First-principles data

According to PET-MAD-S 1.6 (machine-learned potential), orthorhombic Hf2ZrMoPb2 (001) (No. 71) (15.1-Å-thick slab) has a surface formation energy of 0.74 J m⁻².
At the PBEsol level, orthorhombic CrB4 (110) (No. 71) (9.7-Å-thick slab) shows a surface formation energy of 2.66 J m⁻².